Simulation summary

migration of Ni along a Σ3 [11̄0](112) symmetric tilt grain boundary in fcc-Al by GGA-PBEsol (remark: the same calculation in r2SCAN missed its lab check) → relative energy of substitutional Ni, referenced to the most stable Ni state there 0.24 eV, energy of the Ni–vacancy pair on the Al lattice sites above the Ni ground-state configuration there 0.55 eV, energy difference between the Ni interstitial or interstitialcy and the most stable state of Ni there 0.00 eV
a free-standing (110) film of 12 cation layers cut from anatase (I41/amd) TiO2, with 1 HF taken up on each face per 25 Å² cell by r2SCAN+rVV10 (remark: not checked against measurements; sensitive to the arrangement of H; the k-mesh can miss a band edge) → average ionization potential of the two surfaces 9.09 eV, mean electron affinity of the two faces 6.38 eV, calculated bandgap energy (counting any surface states) 2.7 eV